Computed values

Within DFT-r2SCAN, a defect pair of a Si-on-N antisite defect and a Mg-for-Si substitution in β-trisilicon tetranitride [No. 176] (charge -1, C1 symmetry, local vibrational mode: the 4th highest of 6, mostly of atoms other than the defect's Mg, in a phonon gap) (remark: its lab check passed, but had no case like this; the structure may be metastable in r2SCAN) is found to have a mode frequency (harmonic) of 828 cm^-1, a harmonic vibrational wavenumber after ²⁴Mg → ²⁶Mg substitution of the defect Mg atom of 827 cm^-1 and a harmonic vibrational frequency with one ¹⁴N atom 1.92 Å from the defect's Mg replaced by ¹⁵N of 816 cm^-1.
A gain peak (mostly the O-H stretch of hydrogen-bonded OH bonded to Si; the lower in wavenumber of 2 such) in the infrared difference spectrum (after less before, reacting groups only, field normal to the surface, 20 cm-1 line width) of the step O-H* + Hf(OiPr)4 → O-Hf(OiPr)3* + iPrOH on α-cristobalite SiO2(101) surface with 4.9 single silanol groups per nm² (A_cell = 1.6 nm²) was studied in r2SCAN+rVV10 (remark: such values missed their lab check in r2SCAN+rVV10; the product may have lower forms), where its harmonic normal-mode frequency equals 3235 cm^-1.
The band of the symmetric C-H stretch of CH2 bonded to two C (one mode per cell) at the reacting site after the step Ru(chd)(CO)3 → Ru(chd)(CO)2* + CO (chd = 1,3-cyclohexadiene) on hydroxylated α-Al2O3(0001) surface with 15.3 bridging OH groups per nm² (A_cell = 1.4 nm²) was studied in r2SCAN+rVV10 (remark: such values missed their lab check in r2SCAN+rVV10; the product may have lower forms), where its harmonic normal-mode frequency equals 2999 cm^-1, its anharmonic frequency (Morse estimate) equals 2864 cm^-1 and its harmonic band position after H → D exchange equals 2186 cm^-1.
The band of the antisymmetric C-H stretch of CH3 bonded to three Mo (the higher in wavenumber of 2 such; one mode per cell) at the reacting site before the step Me* + H* → CH4 (earlier: CH4 dissociates at a bond to H) on bare Mo(110) (1.1 nm² cell) was studied in DFT-PBEsol (remark: such values missed their lab check in r2SCAN+rVV10), where its harmonic normal-mode frequency equals 2757 cm^-1.
Within r2SCAN+rVV10, a gain peak (mostly the symmetric C-H stretch of CH3 bonded to Si; the higher in wavenumber of 2 such) in the infrared difference spectrum (after less before, reacting groups only, field normal to the surface, 20 cm-1 line width) of the step SiMe3Cl → SiMe3* + Cl* on bare (-111) surface of monoclinic HfO2 (A_cell = 1.3 nm²) (remark: such values missed their lab check in r2SCAN+rVV10; the product may have lower forms) is found to have a harmonic normal-mode frequency of 3013 cm^-1.
A defect pair of a Zn-for-Ga substitution and a Si-for-In substitution in CuAu-I ordered InGaAs2 [No. 115] (In and Ga in alternate (001) planes (the real alloy is mostly random), charge 0, C1 symmetry, local vibrational mode: the 2nd highest of 3) was studied in DFT-r2SCAN, where its mode frequency (harmonic) equals 349 cm^-1, its harmonic frequency calculated in the 64-atom host supercell with one k-point equals 352 cm^-1 and its harmonic wavenumber for ²⁸Si → ³⁰Si isotopic substitution at the Si atom of the defect equals 339 cm^-1.
Within RPBE at r2SCAN's lattice, the P self-interstitial in zinc-blende indium monophosphide (charge +3, Td symmetry, local vibrational mode: the 2nd highest of 2 found about its light atoms, mostly of atoms other than the defect's P, in a phonon gap) (remark: its lab check passed, but had no case like this; further local modes may be missing; may depend on the cell's size and k-points) is found to have a mode frequency (harmonic) of 250 cm^-1.
The band of the rock of CH3 bonded to C (mixed with the skeletal bend at Mo bonded to three N and Si; skeletal bend at C bonded to three C and N; the 4th highest in wavenumber of 5 such; one mode per cell) at the reacting site after the step Si-H* + Mo(NtBu)2(NMe2)2 → Si-Mo(NtBu)2(NMe2)* + HNMe2 on Si(100)-(2×1), with one H on each dimer atom (1.2 nm² cell) was studied in r2SCAN+rVV10 (remark: the product may have lower forms), where its harmonic normal-mode frequency equals 543 cm^-1 and its harmonic band position after H → D exchange equals 482 cm^-1.
Al on Zn's site next to Li on Zn's site in wurtzite ZnO [P63mc] (charge 0, Cs symmetry, local vibrational mode: the highest of 10, mainly a stretch of O-Al) was studied in RPBE at r2SCAN's lattice (remark: its lab check passed, but had no case like this), where its mode frequency (harmonic) equals 735 cm^-1.
Within r2SCAN+rVV10, the band of the antisymmetric Ga-C stretch of CH3 bonded to Ga (one mode per cell) at the reacting site after the step GaMe3 → GaMe2* + Me* on pristine Ru(0001) (A_cell = 1.0 nm²) (remark: such values missed their lab check in r2SCAN+rVV10; the product may have lower forms) is found to have a harmonic normal-mode frequency of 534 cm^-1 and a harmonic band position after H → D exchange of 498 cm^-1.
Within DFT-PBEsol, a defect pair of a Ta-for-W substitution and a N-for-Se substitution in 2H-tungsten(IV) selenide (2H polytype, at the measured lattice, charge 0, Cs symmetry, local vibrational mode: the highest of 4) is found to have a mode frequency (harmonic) of 609 cm^-1.
Within rev-vdW-DF2, the band of the antisymmetric C-H stretch of CH3 bonded to C (mixed with the symmetric C-H stretch of CH2 bonded to C and Rh; the 2nd highest in wavenumber of 3 such; one mode per cell) at the reacting site after the step ZnEt2 → ZnEt* + Et* on pristine Rh(111) (A_cell = 1.0 nm²) (remark: such values missed their lab check in r2SCAN+rVV10; the product may have lower forms) is found to have a harmonic normal-mode frequency of 2922 cm^-1.
A defect pair of a H interstitial defect and a H interstitial defect in zinc-blende cadmium(II) telluride (charge 0, D2d symmetry, local vibrational mode: the highest of 5, mainly a stretch of H-H) was studied in PBEsol at r2SCAN's lattice, where its harmonic frequency calculated in the 64-atom host supercell with one k-point equals 3978 cm^-1.
A defect pair of a Li interstitial defect and a Ga-on-As antisite defect in ZB gallium monoarsenide (charge 0, Cs but nearly C3v symmetry, local vibrational mode: the 3rd highest of 4) was studied in DFT-r2SCAN (remark: a nearby empty level may soften the modes too much), where its mode frequency (harmonic) equals 360 cm^-1, its harmonic frequency calculated in the 64-atom host supercell with one k-point equals 376 cm^-1 and its harmonic vibrational wavenumber after ⁷Li → ⁶Li substitution of the defect Li atom equals 385 cm^-1.
The band of the Ir-C stretch of CH2 bonded to C and Ir (one mode per cell) at the reacting site before the step ZnEt* → Zn* + Et* (earlier: ZnEt2 dissociates at its bond to Et) on pristine Ir(111) (A_cell = 1.0 nm²) was studied in rev-vdW-DF2 (remark: such values missed their lab check in r2SCAN+rVV10), where its harmonic normal-mode frequency equals 465 cm^-1.
The band of the bend of OH bonded to Ga and In (the highest in wavenumber of 4 such; one mode per cell) at the reacting site before the step O-H* + MoO2Cl2 → O-MoO2Cl* + HCl on amorphous InGaZnO4 surface with 6.9 OH groups per nm² (A_cell = 1.2 nm²) was studied in DFT-PBEsol (remark: such values missed their lab check in r2SCAN+rVV10; one small patch, and a learned potential made the glass), where its harmonic normal-mode frequency equals 1073 cm^-1.
Within HSE06 at r2SCAN's lattice, a defect pair of a Zr-for-Al substitution and a B-for-Al substitution in wurtzite aluminium nitride (charge -1, Cs symmetry, local vibrational mode: the 2nd highest of 2) (remark: may lie within the host's longitudinal optical band) is found to have a mode frequency (harmonic) of 972 cm^-1.
Within DFT-r2SCAN, In on Sn's site next to N on O's site in rutile SnO2 [P42/mnm] (charge +3, C1 symmetry, further mode above the host's phonon bands: the highest of 2, largest on an O with 1 In, 2 Sn and 1 O as neighbours) is found to have a mode frequency (harmonic) of 806 cm^-1.
A defect pair of a F interstitial defect and the C self-interstitial in 4H-carborundum (4H polytype, charge -2, Cs symmetry, local vibrational mode: the only one found about its light atoms, mainly a stretch of C-C) was studied in HSE06 at r2SCAN's lattice (remark: further local modes may be missing), where its mode frequency (harmonic) equals 1327 cm^-1.
Within r2SCAN+rVV10, the band of the antisymmetric Ga-N stretch of NH bonded to three Ga (mixed with the Ga-O stretch of OH bonded to Ga; 11 modes per cell) on GaN(10-10) surface with each top-layer Ga capped by one OH and each top-layer N by one H (A_cell = 1.0 nm²) (remark: less sure, as it couples to atoms that were held) is found to have an intensity-weighted ⟨ν̃_harm⟩ of 597 cm^-1 and a harmonic band position after H → D exchange of 553 cm^-1.
Within RPBE at r2SCAN's lattice, a defect pair of a Si-for-Zr substitution and a Mg-for-Zr substitution in monoclinic zirconium(IV) oxide (charge -2, C1 symmetry, local vibrational mode: the 2nd highest of 3, mainly a stretch of O-Si) (remark: its lab check passed, but had no case like this; the structure may be metastable in r2SCAN) is found to have a mode frequency (harmonic) of 878 cm^-1.
Within DFT-PBEsol, N on S's site next to Nb on W's site in 2H-WS2 [P63/mmc] (2H polytype, at the measured lattice, charge 0, Cs symmetry, local vibrational mode: the 2nd highest of 5) is found to have a mode frequency (harmonic) of 583 cm^-1.
The band of the rock of CH3 bonded to N (the 2nd highest in wavenumber of 4 such; one mode per cell) at the reacting site after the step SiMe3(NMe2) → SiMe3* + NMe2* on pristine Cu(110) (A_cell = 1.1 nm²) was studied in rev-vdW-DF2 (remark: such values missed their lab check in r2SCAN+rVV10; the product may have lower forms), where its harmonic normal-mode frequency equals 1102 cm^-1.
Within HSE06 at r2SCAN's lattice, an O-for-Sb substitution in gallium(III) antimonide-I (charge +1, C3v symmetry, local vibrational mode: the 3rd highest of 3, in a phonon gap) (remark: its lab check passed, but had no case like this) is found to have a harmonic frequency calculated in the 64-atom host supercell with one k-point of 179 cm^-1.
The band of the N-H stretch of NH bonded to C and two W (one mode per cell) at the reacting site after the step aniline → NHPh* + H* (aniline dissociates at a bond to H) on pristine W(110) (A_cell = 1.1 nm²) was studied in r2SCAN+rVV10 (remark: such values missed their lab check in r2SCAN+rVV10; the product may have lower forms), where its harmonic normal-mode frequency equals 3428 cm^-1, its anharmonic frequency (Morse estimate) equals 3255 cm^-1 and its harmonic band position after H → D exchange equals 2507 cm^-1.
Within r2SCAN+rVV10, the band of the symmetric Ru-Al stretch of Al bonded to eight Al and Ru (mixed with the motion of the slab's own bonds; one mode per cell) at the reacting site after the step RuCp2 → Ru(C5H5)* + C5H5* on pristine Al(111) (A_cell = 1.1 nm²) (remark: such values missed their lab check in r2SCAN+rVV10; the product may have lower forms; less sure, as it couples to atoms that were held) is found to have a harmonic normal-mode frequency of 410 cm^-1 and a harmonic band position after H → D exchange of 410 cm^-1.
Within DFT-PBEsol, the band of the Si-O stretch of OH bonded to Si (mixed with the bend of OH bonded to Si; motion of the slab's own bonds; the higher in wavenumber of 2 such; 2 modes per cell) at the reacting site before the step O-H* + SiMe3(NMe2) → O-SiMe3* + HNMe2 on Si0.5Ge0.5(100) in which the dimer Si carries OH and the dimer Ge carries H, alternating sides along the row (A_cell = 1.2 nm²) (remark: one random arrangement of the alloy) is found to have an intensity-weighted ⟨ν̃_harm⟩ of 856 cm^-1.
Within DFT-r2SCAN, a defect pair of a Si-for-Y substitution and a Si-for-Y substitution in C-type yttrium sesquioxide (charge +2, C1 symmetry, local vibrational mode: the 2nd highest of 8) (remark: its lab check passed, but had no case like this) is found to have a mode frequency (harmonic) of 822 cm^-1, a harmonic LVM frequency (²⁸Si → ³⁰Si at both defect Si atoms) of 810 cm^-1 and a harmonic wavenumber after ¹⁶O → ¹⁸O isotopic substitution of one oxygen atom 1.66 Å from the defect's silicon of 807 cm^-1.
The band of the O-H stretch of OH bonded to three Ti (4 modes per cell) on TiN(111) with a full layer of O on the sites of the next N layer and H on one O in three (A_cell = 0.9 nm²) was studied in r2SCAN+rVV10 (remark: such values missed their lab check in r2SCAN+rVV10; an idealized termination), where its intensity-weighted ⟨ν̃_harm⟩ equals 3781 cm^-1, its anharmonic frequency (Morse estimate) equals 3588 cm^-1 and its harmonic band position after H → D exchange equals 2753 cm^-1.